{"formula": "BiZrBa", "sg": "I4/mmm", "case": "face: (0 0 1)", "xc": "r²SCAN+rVV10, with faces that a learned potential relaxed and DFT didn't", "formation energy of a 5 nm particle, from slabs that a learned potential relaxed and DFT didn't [eV per atom]": -0.469}
{"formula": "SrCs2SiO4", "sg": "P2_1/m", "xc": "DFT-r2SCAN", "volume [Å³/atom]": 20}